DFT results

formula & symmetry & method & remark & highest-frequency Γ mode without LO–TO splitting [cm^-1] \\
\hline
FePd6Zn5 & C2/m, No. 12 & PET-OMat-S (machine-learned potential) & without LO-TO splitting & 215 \\